{"formula": "zinc titanium oxide Zn2TiO4", "sg": "No. 95", "case": "Ag incorporated on the Zn sublattice (6-fold site), substituted fraction x = 1/8", "xc": "BEEF-vdW", "theoretical gap between filled and empty levels [eV]": 0.000}
{"formula": "SrFeO2Cl", "sg": "No. 12", "case": "neutral Fe vacancy, 30-atom supercell, referenced to the pure elements", "xc": "HSE", "remark": "not the ground state; doubtful: it includes the strain energy of another functional's geometry", "defect formation energy [eV]": 6.7}
{"formula": "CaInO2Cl", "sg": "No. 12", "case": "(100) surface plane, slab thickness = 21.6 Å", "xc": "r²SCAN", "electron affinity [eV]": 4.1}
{"formula": "LiMgPtSb", "sg": "F-43m", "case": "(110) surface, 6.9 Å film", "xc": "GGA-PBEsol", "work function [eV]": 2.7}